Computed values

| formula | symmetry | method | bulk modulus [GPa] |
|---|---|---|---|
| tetragonal Zr₄MoGe₃ | #140 | DFT (LDA) | 160 |